First-principles data

According to LAK, HgMg₃S₃Te [R3m, rhombohedral] (lattice parameters set to HgCd₃S₃Te values) has a calculated minimum vertical band gap of 0.669 eV.

At the rVV10 level, PtTaNbTe6 [Cm] (+1.5% biaxial strain in the (001) plane) shows an average volume per atom of 29 Å^3/atom.